Calculated properties

r2SCAN-D4//ωB97X-D3(BJ) gives the gas-phase dissociative ionization e⁻ + SePhCl → SeCl + Ph⁺ + 2 e⁻ (remark: not checked against measurements) a thermochemical onset at 0 K of 11.15 eV.

HSE predicts that the titanium–hydrogen complex (Ti_Ga–H_i) in β-Ga2O3 (#12) (charge +1, spin 1/2, on the Ga site with 6 O at a mean 2.00 Å, about C1 symmetry, nucleus: O with 2 Ga at 1.83 to 1.93 Å and 1 Ti at 1.99 Å, 1.99 Å from the atom with the most spin) has a p-orbital spin population in the atom's PAW sphere of -0.002 electrons.

r2SCAN+rVV10 on rescaled r2SCAN geometries predicts that oxygen in an interstitial position (O_i) in hexagonal Ti3SiC2 (#194) (other low-energy O position, 3 Si + 2 Ti coordination, distance to nearest ideal Si site 1.77 Å) (remark: not checked against measurements; the lowest interstitial has a host atom off its site, which may take a high barrier to reach) has a ΔE vs. r2SCAN ground-state site (O coordinated by 6 Ti, off-site host C), excl. ZPE of 0.03 eV.

rev-vdW-DF2 gives an ordered monolayer of the amine C6H7N (R-NH2 → RNH2*, R = phenyl) on bare α-Al2O3(1-102) (remark: not checked against measurements; a small difference, which magnifies errors) an incremental reaction energy per added molecule (2.74 → 4.11 nm⁻², negative if exothermic) of -1.7 eV.

transition-state theory on PBEsol with r2SCAN+rVV10's prefactor predicts that a lone Ti ad-atom on Au(111) (remark: the same calculation in r2SCAN+rVV10 missed its lab check on barriers; the adatom is metastable, as it's lower once it enters or rearranges the surface; only a scale, as the barrier is under 3 kT) has a single-path hopping rate in the most favorable direction at 25 °C of 2.5e+11 s⁻¹, a single-path hopping rate in the most favorable direction at 100 °C of 4e+11 s⁻¹, a single-path hopping rate in the most favorable direction at 250 °C of 7.1e+11 s⁻¹ and a single-path hopping rate in the most favorable direction at 400 °C of 9.7e+11 s⁻¹.

r2SCAN on r2SCAN+rVV10 geometries gives an N atom (in N2O; bonded to N and O) of reacted N2O (turned into CH3N2O (with CH3 from the slab, on Si)) on Si(111)–CH3 (one Si–CH3 bond on each surface Si) (surface coverage 0.87 nm⁻²) (remark: other products may be lower; less sure, as electrons probably drifted into a level that the hole pulls down) a net Bader charge of the core-ionized nitrogen atom, core-hole charge included of -0.32 e and an adsorbate Bader electron gain in the core-hole state (overstates charge transfer) of 0.79.

HSE predicts that sodium on the indium site (NaIn) in bixbyite In2O3 (In site with 6 O ligands, mean bond length 2.19 Å, net spin moment 1 μB when the charge is +1 and 0 μB when it is 0) (remark: the same atoms are lower as another defect; from an extrapolated curve; such values missed their lab check) has a reorganisation energy λ for q = +1, starting at the q = 0 equilibrium geometry of 0.86 eV and a Huang–Rhys factor in charge state +1, starting from the geometry of charge state 0 of 28.

r²SCAN predicts that an O atom (bonded to 2 In and 1 Ga; 3.87 Å from the defect) at an O vacancy (charge 0; the missing O was bonded to 2 In and 2 Ga; nearest metals Ga at 1.7 Å, In at 2.3 Å, Ga at 2.4 Å, In at 2.5 Å and Ga at 3.5 Å) in amorphous In-Ga oxide (In:Ga = 3:1) (remark: such values missed their lab check; a learned potential made the glass; the structure isn't a minimum in HSE06; it may ionize in a larger cell) has a C_Q (e²qQ/h) of ¹⁷O of 5.50 MHz and an EFG asymmetry parameter η of 0.18.

GGA-PBEsol predicts that interfacial diffusion of Pd at the Rh(111)/α-Al2O3(0001) coincidence interface with Al termination (3:1 heterointerface supercell, azimuthal angle 30°, misfit strain of -2.2% and -2.2% accommodated in Al2O3) (remark: the same calculation in r2SCAN missed its lab check; an idealized interface; the cell's two interfaces act on each other across the thin layer) has a segregation energy, E_seg, with respect to the most stable bulk site in Rh (negative for attraction) of -0.19 eV.

GGA-PBEsol gives antipolar orthorhombic (Pbca) HfO2 with Y on 6.25% of the cation sites and compensating vacancies on 1.56% of the O sites (clamped to the polar phase's (001) plane at +2% biaxial strain, in its own lowest orientation, one quasi-random Hf30Y2O63 cell) (remark: not checked against measurements) an energy above the polar Pca2_1 film of -19.3 meV per formula unit.

TASK gives a near-interface Si vacancy in SiO2/Si0.75Ge0.25(110) with the Si0.75Ge0.25 strained to match Si (2.9 Å from interface 1 on the Si0.75Ge0.25 side) (remark: one site in one model; shallow levels aren't counted; includes a wider rearrangement of the stack; its rebonding leaves an atom further out short of a bond) a stable charge state q at E_F = E_V (Si0.75Ge0.25) of 0.00 e and a stable charge state for the Fermi level at the Si0.75Ge0.25 conduction band minimum of -2 e.

r2SCAN+rVV10//rev-vdW-DF2 predicts that SiH4* + F* → SiH3* + HF* on Ru(0001) (11.8 F/nm² precoverage) (1.02 nm² of surface per periodic cell) (remark: the same calculation in rev-vdW-DF2 missed its lab check on clean surfaces' barriers; an adsorbed state may be short-lived; the barrier may be too high, as the path starts above the reactants' lowest state; only an estimate, as no saddle converged) has an E_a,rev (from separately adsorbed products) of 2.57 eV.

r²SCAN predicts that the V_O + 2H defect close to the interface of HfO2/SiO2 on Si0.75Ge0.25(001) strained to match Si (in amorphous SiO2 on top of Si0.75Ge0.25(001), 2.8 Å away from their boundary, interface 1) (remark: one site in one model; not checked against measurements) has a binding energy (positive if bound) relative to 2 separate atoms of interstitial H 1.2 Å into the amorphous SiO2 (Fermi level at the VBM of Si0.75Ge0.25) of 2.58 eV, a binding energy (positive if bound) relative to 2 separate atoms of interstitial H 1.2 Å into the amorphous SiO2 (Fermi level at mid-gap of Si0.75Ge0.25) of 2.01 eV and a binding energy (positive if bound) relative to 2 separate atoms of interstitial H 1.2 Å into the amorphous SiO2 (Fermi level at the CBM of Si0.75Ge0.25) of 1.44 eV.

LAK on r2SCAN geometries gives a Zn atom (bonded to 4 O; 3.65 Å from the defect) at an O vacancy holding one H (charge -1; as H on metal; the missing O was bonded to 2 In and 2 Zn; nearest metals Zn at 1.8 Å, In at 2.3 Å, In at 2.4 Å, Zn at 2.7 Å and Zn at 3.6 Å) in amorphous ternary oxide containing indium and zinc in a mole ratio of 1 to 5 (remark: such values missed their lab check; a learned potential made the glass; it may ionize in a larger cell; metals trap two of the electrons, and in HSE06 such forms are almost never as stable as charge +1) an electric quadrupole interaction constant C_Q(⁶⁷Zn) of -14.6 MHz.

r²SCAN gives dissolved Zn in MoC (P-6m2) (rich limits set by the pure elements or spontaneous vacancies, ignoring other compounds) (remark: this method missed its lab check) an activation energy for C-vacancy-mediated diffusion at equilibrium under Mo-rich conditions, referenced to the most stable site of 4.65 eV and an activation energy for C-vacancy-mediated diffusion at equilibrium under C-rich conditions, referenced to the most stable site of 5.93 eV.

HISS predicts that an O dangling bond (backed by one Ge) with added H near the interface of GeO2 on Ge(110) (1.6 Å into the a-GeO2 from interface 1) (remark: one site in one model; the defect moves or rebonds away from this site; its rebonding leaves an atom further out short of a bond; a lower structure may be missing; not checked against measurements) has a binding energy E_b referenced to an isolated H atom, positive for a bound state, with the defect charge unchanged at 0 of 3.85 eV, a binding energy relative to an isolated H atom with the Fermi level at the Ge valence band maximum (positive = bound) of 3.85 eV and an energy gained on binding a free hydrogen atom when the Fermi level lies at germanium mid-gap of 3.85 eV.